With BEEF-vdW, we obtain for CrHf4N5 [R-3m, No. 166] a formation energy from the elements of -1.4 eV atom⁻¹.
Calculations on SnZnO3 [I4/mcm, No. 140] with PBEsol yield a formation energy from the elements of -1.3 eV atom⁻¹.
Calculations on Y2CoIr2Rh [C2/m] with r2SCAN yield a formation energy from the elements of -0.7 eV atom⁻¹.
With PBEsol, we obtain for GaMn2Ti [P4/mmm, No. 123] (remark: doubtful) a formation energy from the elements of -0.3 eV atom⁻¹.